With optB88-vdW//rev-vdW-DF2, we obtain for Ti(CH₃)Cl(ads) → TiCl(ads) + CH₃(ads) on C54-phase TiSi₂(111) with Si termination (remark: the same calculation in rev-vdW-DF2 missed its lab check) a forward activation barrier from the adsorbed reactant of 0.09 eV.